First-principles data

PBE predicts that low cristobalite (silicon(IV) oxide) (-1% [110] uniaxial strain) has a mean transverse normal strain of -0.006 %. PBE predicts that Pb₂HgSeTe₂ (space group P-3m1) (remark: doubtful: the cell is unstable against strain in DFT) has an elastic stiffness coefficient c11 of 51.98 GPa, an elastic stiffness coefficient c12 of 44.37 GPa, an elastic stiffness coefficient c13 of 33.60 GPa, an elastic stiffness coefficient c33 of 58.23 GPa and an elastic stiffness coefficient c44 of -9.25 GPa. PBEsol predicts that WTi₃Si₄ (space group Pm) (+1% [100] uniaxial strain) has a cell length a of 4.972 Å, a lattice constant b of 3.645 Å, a cell length c of 6.327 Å, a mass per unit volume of 6.370 g/cc, a mean nearest-neighbour (NN) spacing of 2.463 Å and a minimum distance from Si to its nearest neighbors of 2.389 Å. PBEsol gives In₃Ga₂AlAs₆ (space group Cm) an E_form of -0.25 eV atom⁻¹. PET-OMat-S (machine-learned potential) predicts that Y₃Sc₃GaN₇ (space group R3m) has a lowest optical-branch frequency at the BZ center (negative for an imaginary mode) of 59.27 1/cm. PBEsol gives TiTaRu₂ (space group P4/mmm) (-1% equibiaxial strain in (110)) a calculated energy band gap of 0.00 eV. GFN1-xTB (tight binding) predicts that InB₇N₈ (space group Cmm2) (at 8 GPa) (remark: doubtful) has a harmonic average of the effective mass of holes over crystal directions of 0.804 m_e. vdW-DF-C09 gives AlBNAs (space group P-6m2) (remark: without LO-TO splitting) a maximum zone-center phonon frequency (no LO-TO splitting) of 945 1/cm. PBE gives Ga8P7As (space group F-43m) a cell length a of 11.06 Å, a mass per unit volume of 4.167 g/cc and a mean nearest-neighbour (NN) spacing of 2.388 Å. PET-OMat-S (machine-learned potential) predicts that WVS2Se2 (space group P3m1) (remark: doubtful: it includes the strain energy of another functional's geometry) has an E_form of -0.72 eV atom⁻¹. rSCAN predicts that TaNbCN (space group R3m) (remark: doubtful: it includes the strain energy of another functional's geometry) has an E_form of -0.98 eV atom⁻¹. MACE-MPA-0 (machine-learned potential) predicts that NaZn₂Ge₂ (space group I4/mmm) (+2% [001] uniaxial strain) has an average volume per atom of 20.0 Å^3/atom. rev-vdW-DF2 gives Sn₅Cu₃O₈ (space group P4mm) (-1.5% equibiaxial strain in (001)) a cell length a of 3.777 Å, a cell length c of 18.25 Å, a mass per unit volume of 5.817 g/cc, a mean nearest-neighbour (NN) spacing of 2.102 Å, a minimum distance from O to its nearest neighbors of 1.930 Å and a d_max from O to its first coordination shell of 2.245 Å. GFN1-xTB (tight binding) gives WMoSe₄ (space group P-6m2) (+1% equibiaxial strain in (0001)) (remark: doubtful: it relaxed to a cell whose proportions differ from the given one's by over 8%) a lowest optical-branch frequency at the BZ center (negative for an imaginary mode) of 19.08 1/cm. revPBE predicts that Co₃PdPt₂ (space group P3m1) (same cell size and shape as Co₃PdNi₂) has a near-Fermi-level density of states (DOS, window half-width ≈ 0.2 eV) of 0.870 states/eV per atom, a spin polarization around the Fermi energy of -58.00 % and a largest atomic spin magnetic moment of 1.864 Bohr magnetons. PBEsol gives Re₂MoO₉ (space group Cmmm) an average volume per atom of 14.6 Å^3/atom.